Computed values

film of CaO2 (001) (I4/mmm) on PbClF (001) (P4/nmm) | r2SCAN+rVV10 with HSE06 band edges | valence offset (film less substrate): 1.57 eV
AlSb (110) with a ZrSi overlayer | r²SCAN | interface energy: 1.08 J/m²
film of crystalline CuW on a-HfSiO4, interfacial oxygen 7 nm⁻² | r2SCAN with HSE06 band edges (remark: a learned potential made the glass; doubtful) | hole barrier: 3.498 eV
In0.25Al0.75As0.6875P0.3125/AlAs interface on a (001) AlAs substrate | HSE06+SOC | electron barrier from the first layer into the second: -0.029 eV | hole barrier from the first layer into the second: 0.084 eV | theoretical first layer's gap: 1.938 eV | theoretical second layer's gap: 1.992 eV
Cu (001)/CaWO4 (001) (scheelite structure) interface | r2SCAN+rVV10 (remark: this method failed a lab check: a work of adhesion's change between two substrates) | work of separation: 0.60 J/m² | work of adhesion (at most twice the metal's surface energy): 0.60 J/m² | contact angle: 135 degrees
a-La0.9Si0.1O1.55 in contact with Si3Ge | r²SCAN (remark: a learned potential made the glass; this method failed its lab check) | insulator density: 5.859 g/cm³ | insulator's optical permittivity: 4.003
CuS (0001) (P6_3/mmc)/LaPd3 (111) (Pm-3m) interface | r2SCAN+rVV10 | work of separation: 2.02 J/m² | shortest distance across: 2.56 Å | contact potential: 2.08 eV
BaPd (010) (Cmcm)/BaSnO3 (100) (Pm-3m) Schottky contact | r2SCAN+rVV10 with HSE06 band edges (remark: this method failed a lab check: a barrier's change between two metals on one substrate) | electron barrier: -0.58 eV | hole barrier: 3.16 eV